DFT results

MoWTe2Se2, 2D slab; GGA-PBEsol; electron affinity χ: 3.6 eV
BiSb3Se2Te4 (Cm), sheet, 2 layers; optB88-vdW; electron affinity χ: 4.4 eV